F at the Σ3(111)[1$\bar{1}$0] symmetric tilt CTB of fcc Ir, substituting for Ir, 1.3 solute atoms per nm² / PBEsol + SOC + Landauer transport (remark: the same calculation in r2SCAN missed its lab check on pure metals' clean boundaries; may not be converged) / RA_doped − RA_clean: 0.131 fΩ m² / specific resistance: 0.269 fΩ m² / mean electron reflection probability: 32.8 % / Landauer conductance per unit area: 1.219 ×10¹⁵ S/m²